Q: What does MACE-MPA-0+D3(BJ) (machine-learned potential) give for a substitutional Br impurity at the Te site (site 3 of 3) in Mg4Zn4S5Te3 (P3m1) (1 out of 9)?
A: The energy of substitution is -1.65 eV.

Q: What does PBEsol give for a substitutional Zn impurity at the Al site (site 2 of 2) in indium gallium aluminum arsenide In3GaAl2As6 (Pm) (1 out of 4)?
A: The energy of substitution is 0.99 eV.